Simulation summary

At the DFT (PBEsol) level, hexagonal Hf5Si3 (space group P63/mcm) shows a mass density of 11.26 g cm⁻³, an E_hull (compound itself excluded from the hull) of 34 meV per atom and a DOS at the Fermi level of 0.38 per eV per atom. Experiment gives Hf5Si3 (P63/mcm) a density of 10.8 g/cm³ (D8_8, possibly stabilised by C, N, O or B impurities, X-ray density).

At the r2SCAN+rVV10 level, monoclinic KCuZnTe2 (space group Cm) (treated as non-magnetic) shows an atomic volume of 26.7 Å3/atom.